First-principles data

| Formula | System | Theory | Remark | E_seg at the most stable segregation site, relative to a substitutional site in bulk Al₃Sc (negative if bound) [eV] |
|---|---|---|---|---|
| substitutional Cu on the Sc site at the Σ5 (210)[001] symmetric tilt grain boundary in L1₂-ordered Al₃Sc | 1.12 nm² per solute atom | r2SCAN | not checked against measurements; the solute relaxes over 1 Å off that site | -1.24 |